Simulation summary

With PBEsol on rescaled r2SCAN geometries, we obtain for a free-standing 1.17 nm thick (001) film of TaAs in I4₁md (asymmetric slab of 8 atomic layers, ordered N adlayer (8.4 atoms/nm²) on the Ta-terminated top surface, 300 K, transport along the higher-conductivity in-plane <100> direction) (remark: not checked against measurements; for the clean film: a lower magnetic state may have been missed) a ballistic conductance relative to the clean film along the same crystal direction of 0.876.
Calculations on a free-standing 0.79 nm thick (0001) film of Co in P6₃/mmc (slab of 4 atomic layers, ordered H adlayer (9.6 atoms/nm²) on the top surface, 300 K, transport along [1-100]) with RPBE on rescaled PBEsol geometries (remark: not checked against measurements; for the clean film: a lower magnetic state may have been missed) yield a ballistic conductance relative to the clean film along the same crystal direction of 1.02.
Calculations on a free-standing 1.07 nm thick (001) film of TiSi₂ in Fddd (axes chosen so that a < b < c, 5-atomic-layer slab, ordered chlorine overlayer on the upper surface, coverage 5.1 atoms nm⁻², 300 K, current in the [100] direction) with r²SCAN (remark: not checked against measurements; for the clean film: magnetic here, unlike the bulk, perhaps spuriously; for the clean film: functionals differ widely on its moments) yield a ballistic conductance relative to the clean film along the same crystal direction of 0.888.
Calculations on a free-standing 1.12 nm thick (101) film of CuAl2 in I4/mcm (18 atomic layers, both faces Al-terminated and cut 0.34 Å above the next Cu layer, with 4.3 F atoms/nm² adsorbed in an ordered layer on the top face, 300 K, current along [1-1-1]) with r²SCAN (remark: not checked against measurements; for the clean film: partly reconstructed from the ideal cut) yield a ballistic conductance relative to the clean film along the same crystal direction of 0.837.